Simulation summary

crystal & symmetry & case & functional & remark & result \\
\hline
alpha-aluminium oxide & - & Al-site Be, charge 0, spin 1/2, about C1 symmetry, nucleus: Al with 6 O at 1.86 to 2.00 Å, 2.0 Å from the atom with the most spin & PBEsol on HSE06 geometries & the isotropic part lacks core polarization & ²⁷Al Fermi contact coupling A$_{iso}$ -11.2 MHz; b(²⁷Al) = (A$_∥$ − A$_{iso}$)/2 0.47 MHz \\
the reaction RhCl(CO)2* → RhCl(CO)* + CO* on Rh(211) precovered with 3.7 Si per nm² & - & 1.07 nm² cell & harmonic transition-state theory on RPBE//rev-vdW-DF2 & a bond is so stretched that an adsorbate may be little more than its pieces; a ligand is bound by another atom than usual; an adsorbed state may be short-lived; it may split as it lands; may be too fast, as any rise to the separated fragments isn't counted & base-10 logarithm of the forward reaction rate constant in s⁻¹ at 200 °C 12.7; base-10 logarithm of the forward reaction rate constant in s⁻¹ at 300 °C 12.7; base-10 logarithm of the forward reaction rate constant in s⁻¹ at 400 °C 12.6 \\
clean Si(100) surface with the p(2×2) buckled-dimer reconstruction & - & one impact of a neutral 12 eV H atom, at normal incidence, lateral offsets 1.79 Å from Si at the top and 0.84 Å from Si 1.4 Å down from the top, surface at 0 K, at F$_{max}$ on the projectile & PBEsol on r2SCAN geometries & not checked against measurements; one trajectory, not a mean & potential energy referenced to the undisturbed surface and a distant projectile 2.20 eV \\
iridium & Fm$\bar{3}$m, cubic & substitutional Rh impurity & DFT-r2SCAN & not checked against measurements & solution energy of Rh relative to bulk Rh -0.09 eV \\
TiN & Fm-3m & in tension along [221], other stresses relaxed & DFT-PBEsol & past the first instability in r2SCAN & tensile stress (true) at 12.5% extension 45.2 GPa \\
amorphous Ga-Zn oxide (Ga:Zn = 5:1) & - & O atom (of a hydroxyl; neighbours Ga at 1.89 Å (which has 4 O), Ga at 1.94 Å (4 O); H at 0.968 Å; 0.97 Å from the defect) at interstitial H (charge +1; as a hydroxyl; nearest metals Ga at 2.5 Å, Ga at 2.6 Å, Ga at 3.1 Å, Ga at 3.4 Å and Ga at 3.5 Å) & DFT-r2SCAN & such values missed their lab check; a learned potential made the glass & nuclear quadrupole coupling constant C_Q of ¹⁷O 8.29 MHz; EFG asymmetry parameter η 0.62 \\
magnesium aluminium oxide spinel & Fd$\bar{3}$m, cubic & Mg-site Pb, each chemical potential set to the energy per atom of the pure element & r2SCAN with HSE06 band edges & not checked against measurements & formation energy ΔE$_f$ with the Fermi level at the center of the bandgap 6.71 eV; most stable charge state with the Fermi level at midgap 0.00 e \\
amorphous Ga$_2$O$_3$ (a-Ga$_2$O$_3$) & - & O atom (bonded to 3 Ga; 3.08 Å from the defect) at interstitial H (charge -1; as a hydroxyl; nearest metals Ga at 2.3 Å, Ga at 2.3 Å, Ga at 2.4 Å, Ga at 2.5 Å and Ga at 2.9 Å) & LAK on r2SCAN geometries & such values missed their lab check; a learned potential made the glass; metals trap two of the electrons; includes a lasting rearrangement of the glass & nuclear quadrupole coupling constant C_Q of ¹⁷O 5.32 MHz \\
Ti2N & P42/mnm & dissolved Zn, rich limits set by the pure elements or spontaneous vacancies, ignoring other compounds & PBEsol on r2SCAN geometries & not checked against measurements & equilibrium activation energy for diffusion by the interstitial mechanism, relative to its most stable site (Ti-rich limit) 0.74 eV; equilibrium activation energy for diffusion by the interstitial mechanism, relative to its most stable site (N-rich limit) 2.91 eV \\
amorphous In-Ga-Zn-O (In:Ga:Zn = 2:3:1) & - & O atom (of a hydroxyl; neighbours Ga at 1.87 Å (which has 4 O), Ga at 2.26 Å (5 O), In at 2.32 Å (6 O); H at 0.993 Å; 0.99 Å from the defect) at interstitial H (charge +1; as a hydroxyl; nearest metals Zn at 2.3 Å, Zn at 2.4 Å, Ga at 2.4 Å, Ga at 2.5 Å and In at 3.0 Å) & r2SCAN ΔSCF & a learned potential made the glass; without the cell's charged background, about 0.2 eV higher per unit of positive charge & ΔE$_B$(O 1s) with respect to the pristine-film O average 1.36 eV \\
gaseous Hf(NMe2)3(SMe) & - & name: tris(dimethylamido)(methanethiolato)hafnium & PBE0-D3(BJ)//ωB97X-D3(BJ) & not checked against measurements; the ion is at best metastable & electron affinity E(optimized neutral) − E(optimized anion) -0.31 eV; vertical electron detachment energy of the anion 0.41 eV \\
(101) face of α-cristobalite (SiO$_2$) bearing 4.9 single silanols (≡Si–OH) per square nanometre & - & reaction Y-O-H* + InMe3 → Y-O-InMe2* + CH4 (next cycle's ligand exchange; following O-H* + YCp3 → O-Y(C5H5)2* + CpH and then O-Y(C5H5)2* + H2O → O-Y(C5H5)(OH)* + CpH and then O-Y(C5H5)(OH)* + H2O → O-Y(OH)2* + CpH; the grafted Y is bonded to three O and one OH of the surface), cell area 1.63 nm² & HSE06-D3(BJ)//r2SCAN+rVV10 & not checked against measurements; a surface group had already gained or lost an atom, unlike in the equation; the reference surface relaxed to a lower form; the starting fragment isn't quite the equation's & reactant E$_{ad}$ (negative for exothermic adsorption) -1.21 eV; net energy change from isolated reactants to isolated products -1.00 eV; reaction energy ΔE at the best site sampled, with reactants and products at infinite separation -1.37 eV; energy change on going from infinitely separated reactants to surface-bound products, before any desorb -1.12 eV; energy cost of releasing the product molecule from the surface into the gas phase 0.12 eV \\
prereaction complex for the ligand exchange Nb(CH$_3$)$_3$F$_2$(g) + Al(CH$_3$)$_3$(g) → Nb(CH$_3$)$_4$F(g) + Al(CH$_3$)$_2$F(g) & - & in the singlet electronic state & PBE0-D3(BJ)//ωB97X-D3(BJ) & not checked against measurements & enthalpy change from the free reactants at 298 K -57.2 kJ/mol \\
trimolybdenum silicide & Pm$\bar{3}$n, cubic & Pt diffusion via vacancies, Mo-site substitutional–vacancy pair, vacancy also on the Mo site & RPBE on r2SCAN geometries & the same calculation in r2SCAN missed its lab check; an upper bound & extrinsic diffusion activation energy (fixed vacancy concentration) 1.59 eV \\
Mo(110), with half a layer of O in threefold hollows (2×1) & - & band of the in-plane vibration of H bonded to three Mo (mixed with the up-and-down vibration of H bonded to three Mo; the higher in wavenumber of 2 such; one mode per cell) at the reacting site after the step N2H4 → NHNH2* + H* (N2H4 dissociates at a bond to H), 1.1 nm² cell & rev-vdW-DF2 & such values missed their lab check in r2SCAN+rVV10; the product may have lower forms & harmonic frequency 898 cm^-1 \\
rs-GaN with 8.33 cation% Mg and 4.17 cation% Ta & - & σ = 0, single SQS configuration, Ga$_{42}$Mg$_4$Ta$_2$N$_{48}$ & DFT-PBEsol & the same calculation in r2SCAN+rVV10 missed its lab check & ΔE relative to wurtzite 681.6 meV per formula unit \\